Compound  Symmetry  System  Functional  E_vac − E_VBM [eV]
rhombohedral barium indium lead antimonide (BaIn2Pb2Sb2)  R-3m  (01-12)-oriented surface  DFT-r2SCAN  3.4
MgScZrN3  Imm2  (010) surface  DFT-r2SCAN  4.0